First-principles data

[rev-vdW-DF2] TaMoS₃Se (P3m1, no. 156), +2% uniaxial deformation along [11̄00], cell otherwise fixed: density of states within about 0.2 eV of the Fermi level = 0.427 states/eV per atom, energy relative to the unstrained cell = 4.178 meV/atom, uniaxial stress, positive in tension = 3.624 GPa
[DFT (PBEsol)] Nb3MoCrN5 (P3m1), at 9 GPa: density of states within about 0.2 eV of the Fermi level = 0.431 states/eV per atom